| Formula | Symmetry | Case | Functional | Nearest-neighbor distance of P at the dislocation core, charge state +1 [angstrom] | q_Löwdin(P) at the dislocation core, defect charge q = +1 [e] | Separation between the most favourable binding site and the centre of the dislocation core in charge state +1 [angstrom] | Excess Voronoi volume, in the undecorated dislocation core, of the lowest-energy site for defect charge +1 [%] |
|---|---|---|---|---|---|---|---|
| SiC | P63mc | P on C's site at the C core of the basal 90° Shockley partial, 4H polytype, Burgers vector 1/3⟨1-100⟩, line along ⟨11-20⟩, glide plane (0001), core structure: glide set, with the double-period reconstruction, one defect per 12.3 Å of line | DFT-r2SCAN | 1.82 | 0.30 | 0.7 | -5.6 |